When Nb-substituted R3m InGaZnO$_{4}$ (Ga-site fraction 6.25%, dopant density 7.7×10²⁰ cm⁻³) (crystal with Ga and Zn in separate layers, periodic array of neutral dopants, at the undoped r2SCAN lattice, site symmetry m) is calculated with DFT-r2SCAN (remark: not checked against measurements; another form is close in energy, and other methods may prefer it), the mean nearest-neighbor distance of Nb is 1.984 Å, the shortest nearest-neighbor distance of Nb is 1.886 Å, the longest nearest-neighbor distance of Nb is 2.066 Å, the displacement of Nb from the lattice site is 0.09 Å, the magnetic moment per dopant is 0.89 μB and the mean nearest-neighbor distance of the replaced atom in the undoped host is 1.932 Å.
We ran r²SCAN+rVV10 on 2H-stacked MoSe$_{2}$ (P63/mmc) in which niobium substitutes for 2% of the molybdenum atoms (impurity density 3.2×10²⁰ cm⁻³) (bulk layered crystal, periodic array of neutral dopants, at the undoped r2SCAN+rVV10 lattice, site symmetry -6m2) (remark: not checked against measurements) and found that its mean nearest-neighbor distance of Nb is 2.569 Å, its displacement of Nb from the lattice site is 0.00 Å and its mean nearest-neighbor distance of the replaced atom in the undoped host is 2.530 Å.
We ran r²SCAN+rVV10 on 2H-stacked MoSe$_{2}$ (P63/mmc) in which niobium substitutes for 3.12% of the molybdenum atoms (impurity density 5.0×10²⁰ cm⁻³) (bulk layered crystal, periodic array of neutral dopants, at the undoped r2SCAN+rVV10 lattice, site symmetry -6m2) (remark: not checked against measurements) and found that its mean nearest-neighbor distance of Nb is 2.568 Å, its displacement of Nb from the lattice site is 0.00 Å and its mean nearest-neighbor distance of the replaced atom in the undoped host is 2.530 Å.
We ran DFT-r2SCAN on Nb-doped In$_{2}$O$_{3}$ (Ia-3, 6.25% of In sites substituted, 1.9×10²¹ cm⁻³) (periodic array of neutral dopants, site beside 6 O, at the undoped r2SCAN lattice, site symmetry 2) (remark: not checked against measurements; another form is close in energy, and other methods may prefer it) and found that its mean nearest-neighbor distance of Nb is 2.073 Å, its shortest nearest-neighbor distance of Nb is 1.994 Å, its longest nearest-neighbor distance of Nb is 2.207 Å, its displacement of Nb from the lattice site is 0.04 Å, its magnetic moment per dopant is 0.88 μB and its mean nearest-neighbor distance of the replaced atom in the undoped host is 2.189 Å.
When beta-Ga$_{2}$O$_{3}$ (C2/m) containing 1.6×10²¹ niobium atoms per cubic centimeter in place of 4.17% of its gallium atoms (periodic array of neutral dopants, site beside 6 O, at the undoped r2SCAN lattice, site symmetry m) is calculated with DFT-r2SCAN (remark: not checked against measurements), the mean nearest-neighbor distance of Nb is 2.095 Å, the shortest nearest-neighbor distance of Nb is 2.005 Å, the longest nearest-neighbor distance of Nb is 2.167 Å, the displacement of Nb from the lattice site is 0.05 Å, the magnetic moment per dopant is 1.66 μB and the mean nearest-neighbor distance of the replaced atom in the undoped host is 1.998 Å.